Calculated properties

hydroxylated monoclinic HfO2(-111), with 2.3 terminal OH and 2.3 bridging OH per nm², surface Hf atom (bonded to 6 O, and to S of the adsorbate; 2.0 Å below the adsorbate-free surface's top heavy atom; one of 2 alike) beside the adsorbed product of the step OH* + EtSH → SEt* + H2O, coverage 0.76 per nm²
functional: r2SCAN on r2SCAN+rVV10 geometries
remark: the product may have lower forms
Hf Bader charge (ground state): 2.58 e
Bader charge on core-ionised Hf, counting the hole's positive charge: 2.65 e
full span of initial-state Hf 4f7/2 XPS shifts within the set of like atoms (highest − lowest): 0.06 eV